DFT results

Cm5Ru2O12 [C2/m]; r2SCAN; calculated E_g 0.78 eV
NbMgTeO6 [P-31c]; r2SCAN; Nb 4d partial density of states at the Fermi level per eV per Nb atom 0.20; Te 5s partial density of states at the Fermi level per eV per Te atom 0.19; Te 5p partial density of states at the Fermi level per eV per Te atom 0.002; O 2p partial density of states at the Fermi level per eV per O atom 0.055
C8H23AgN2O5 [P-1]; r2SCAN+rVV10; average volume per atom 8.1 A^3/atom
VMnLiF6 [P321]; r2SCAN+U; formation enthalpy -3.13 eV atom⁻¹
CuHf2Ge2 [C2/m]; r2SCAN; DOS at E_F 0.37 per eV per atom
AlPdNi4P [P4/mmm]; r2SCAN (remark: metallic, and in good metals electrons carry most of the heat); electron thermal conductivity k_e at room temperature (WF law) 62 W/m-K; bulk-to-shear modulus ratio 2.08; longitudinal wave speed c_L 6.44 km/s; v_t 3.49 km/s; v_m 3.89 km/s; θ_D 508 K; amorphous limit of the lattice thermal conductivity 1.4 W/m-K
Hf2PTe [P63/mmc]; r2SCAN; spectral extent of optical hyperbolicity 0.00 eV; mean imaginary part of the interband dielectric function from 800 to 2500 nm 25
ZrMn5Al [Pnma]; r2SCAN; formation enthalpy -0.10 eV atom⁻¹
PtFe3P8 [P2/m]; r2SCAN; Fe 3d partial density of states at the Fermi level per eV per Fe atom 0.22; Pt 5d partial density of states at the Fermi level per eV per Pt atom 0.12; P 3p partial density of states at the Fermi level per eV per P atom 0.091
Sr3Co2O6 [C2/c]; r2SCAN+U; average volume per atom 12.6 A^3/atom
SrB4O7 (strontium tetraborate) [Pmn21]; r2SCAN; average electron effective mass 1.50 m_0
SnInCa2N [P4/mmm]; r2SCAN; DOS at E_F 0.30 per eV per atom
IrSb [P63/mmc]; r2SCAN; Ir 5d partial density of states at the Fermi level per eV per Ir atom 0.46; Sb 5s partial density of states at the Fermi level per eV per Sb atom 0.066; Sb 5p partial density of states at the Fermi level per eV per Sb atom 0.30
PrV2O9I [Pbcm]; r2SCAN shifted to the HSE06 gap (remark: 4f levels left out); energy at which direct absorption first reaches 1 per micrometre 4.01 eV; calculated absorption threshold measured from the band-gap energy 0.09 eV; energy at which direct absorption first reaches 10 per micrometre 4.39 eV; direct absorption coefficient at 589 nm 0.00 per μm; η_max of an ideal 0.5 μm thick solar cell (direct transitions only) 0.0 %
SnCaSb2 [I4/mcm]; r2SCAN+rVV10; EFG tensor eigenvalue V_zz for Sb -33.0 ×10²¹ V/m²; antimony electric field gradient (EFG) asymmetry parameter 0.20; abs(C_Q) for Sb 434 MHz; frequency of the uppermost Sb NQR line 129 MHz
Zr3Co2Si7 [P2/m]; r2SCAN; average volume per atom 14.8 A^3/atom
NaGeSbO5 [C2/c]; r2SCAN; bulk-to-shear modulus ratio 1.97; longitudinal wave speed c_L 5.92 km/s; v_t 3.26 km/s; v_m 3.63 km/s; θ_D 468 K; amorphous limit of the lattice thermal conductivity 1.3 W/m-K
CuSeO4 (copper(II) selenate) [P21/m]; HSE06; calculated E_g 3.81 eV
Nd2S3 [Pnma]; r2SCAN; elastic stiffness constant C44 38.6 GPa; elastic stiffness constant C55 41.2 GPa; elastic stiffness constant C66 44.7 GPa
CoP3O9 [P212121]; r2SCAN+U; average volume per atom 11.5 A^3/atom
Mn5Cr3O16 [Cm]; r2SCAN+U; hole effective density of states (Nv) at room temperature 8.4e+19 cm⁻³; E(VB) − E(VB−1) in the spin channel of the valence-band maximum 0.33 eV; absolute energy difference between the majority- and minority-spin VBMs 1.08 eV
NiV6Si [Pm-3]; r2SCAN; V 3d partial density of states at the Fermi level per eV per V atom 1.21; Ni 3d partial density of states at the Fermi level per eV per Ni atom 0.55; Si 3p partial density of states at the Fermi level per eV per Si atom 0.21
TaRuSrO6 [P312]; r2SCAN; bulk-to-shear modulus ratio 2.30; longitudinal wave speed c_L 5.21 km/s; v_t 2.73 km/s; v_m 3.06 km/s; θ_D 376 K; amorphous limit of the lattice thermal conductivity 1.0 W/m-K
NiBa2Sb2 [C2/m]; r2SCAN+rVV10; formation enthalpy -0.90 eV atom⁻¹
CrAlLa2O6 [C2/m]; r2SCAN+U; electron effective mass along the b axis 0.76 m_0; electron effective mass at 9° from c* 0.93 m_0; electron m* at 9° relative to the a axis 1.2 m_0
Ca2Rh3Al [R-3m]; r2SCAN; lightness in the CIE L*a*b* color space 82; CIELAB a* -1; color parameter b* 5; chroma (C*_ab) 5
AlGa2Ir [Cmcm]; r2SCAN; unscreened intraband plasma energy 4.68 eV; lowest principal unscreened plasma frequency 3.67 eV; lowest-energy plasmon 18.07 eV; total solar absorptance of an opaque surface 45 %; visible transmittance T_vis at a film thickness of 10 nm 26 %; spectral extent of optical hyperbolicity 0.00 eV
Na3BN2 [P21/c]; r2SCAN shifted to the HSE06 gap; n (λ = 589 nm, E at 3° to c) 1.72; refractive index along the b axis at 589 nm 1.83; n(589 nm) nearly ⊥ bc 1.89
Al2ZnIr2NiZr3 [Amm2]; r2SCAN; bulk modulus B 164 GPa
HgAs2 [C2/m]; r2SCAN+rVV10; formation enthalpy 0.06 eV atom⁻¹
Ba2PdAs2O8 [C2/m]; r2SCAN; number of electrons in occupied 5p states per Ba atom 5.9; occupied Ba 5p band centre relative to the VBM -11.03 eV; number of electrons in occupied 4d states per Pd atom 8.5; occupied Pd 4d band centre relative to the VBM -1.29 eV; number of electrons in occupied 4s states per As atom 0.5; occupied As 4s band centre relative to the VBM -8.86 eV
C22H16Ag4N14O12 [P-1]; r2SCAN+rVV10; formation enthalpy -0.43 eV atom⁻¹